Crystal  Space group  Functional  Remark  Result
GaGeAsS  P3m1  r2SCAN and r2SCAN+rVV10  signs depend on the cell's orientation  electrons' part of the Pockels coefficient (r33) -0.90 pm/V; electrons' part of the Pockels coefficient (r51) -0.73 pm/V; electrons' part of the Pockels coefficient (r13) -0.52 pm/V; electrons' part of the Pockels coefficient (r22) -0.66 pm/V
tungsten(VI) oxide  P2₁2₁2₁  r2SCAN  -  elastic constant (C11) 84.7 GPa; elastic constant (C12) -7.0 GPa; elastic constant (C13) 3.5 GPa; elastic constant (C22) 152 GPa; elastic constant (C23) 45.6 GPa; elastic constant (C33) 92.1 GPa